Calculated properties

gaseous GeClI3, name: chlorotriiodogermane; ωB97M-V//ωB97X-D3(BJ); I(5p) character of the attached electron's orbital at the anion's equilibrium geometry: 61 %; Ge(4s) character of the attached electron's orbital at the anion's equilibrium geometry: 28 %; Cl(3p) character of the attached electron's orbital at the anion's equilibrium geometry: 5 %; root-mean-square orbital radius r_rms of the excess electron (relaxed anion): 2.9 angstrom